## ordered Hf0.6Zr0.4C (space group R-3m)
PET-OMAD-S (machine-learned potential) results
elastic constant C44: 178.3 GPa

## HfZrGe2O8 (space group I-4)
r2SCAN meta-GGA results
volume: 10.4 Å³/atom